Simulation summary

crystal & space group & theory & remark & result & experiment \\
\hline
HfFe4As2 & P42/mnm & the RPA on formation and cohesion (on r²SCAN's orbitals) & from grey As & formation energy by the RPA -0.319 eV per atom & - \\
chalcopyrite CdSnP2 & I-42d & the RPA on formation and cohesion (on r²SCAN's orbitals) & from white Sn & formation energy by the RPA -0.17 eV per atom & formation enthalpy -0.233 eV/atom \\
aluminium oxide (Al$_{2}$O$_{3}$) & No. 36 & the RPA on formation and cohesion (on r²SCAN's orbitals) & - & formation energy by the RPA -3.30 eV per atom; cohesive energy by the RPA 6.06 eV per atom & Al2O3 (phase not stated): formation enthalpy -1700 kJ/mol (298 K), cohesive energy 6.386 eV per atom (heats of formation) \\
AlI3 & C2/m & the RPA on formation and cohesion (on r²SCAN's orbitals) & - & formation energy by the RPA -0.82 eV per atom; cohesive energy by the RPA 2.51 eV per atom & AlI3 (P21/c): formation enthalpy -314 kJ/mol (298 K), cohesive energy 2.46 eV per atom (heats of formation) \\
VP2 & C2/m & the RPA on formation and cohesion (on r²SCAN's orbitals) & - & formation energy by the RPA -0.63 eV per atom & - \\
Co8Pt3 & C2/m & the RPA on formation and cohesion (on r²SCAN's orbitals) & from ferromagnetic hcp Co & formation energy by the RPA -0.113 eV per atom & - \\
CeNi$_{6}$Zn$_{6}$ & No. 71 & the RPA on formation and cohesion (on r²SCAN's orbitals) & - & formation energy by the RPA -0.312 eV per atom & - \\
LiHC$_{2}$O$_{2}$ & No. 14 & the RPA on formation and cohesion (on r²SCAN's orbitals) & - & formation energy by the RPA -1.10 eV per atom; cohesive energy by the RPA 4.91 eV per atom & - \\
MgHf$_{2}$ & No. 194 & the RPA on formation and cohesion (on r²SCAN's orbitals) & - & formation energy by the RPA 0.09 eV per atom; cohesive energy by the RPA 4.59 eV per atom & - \\
PbVF$_{6}$ & No. 2 & the RPA on formation and cohesion (on r²SCAN's orbitals) & - & formation energy by the RPA -2.71 eV per atom & - \\
CsNa2Sb & Pmmn & the RPA on formation and cohesion (on r²SCAN's orbitals) & - & formation energy by the RPA -0.558 eV per atom & - \\
BaCoF$_{6}$ & No. 166 & the RPA on formation and cohesion (on r²SCAN's orbitals) & from ferromagnetic hcp Co and F2 molecules & formation energy by the RPA -2.66 eV per atom & - \\